DFT results

Formula; Space group; System; Theory; Result
Mg2Ag5Ga3(11-1) surface; C2/c, monoclinic; -; r2SCAN meta-GGA; γ_surf 0.8 J m-2
Pr2CrN3; Immm, orthorhombic; neutral nitrogen monovacancy, N-rich; r2SCAN+rVV10; defect formation enthalpy ΔH_f 0.4 eV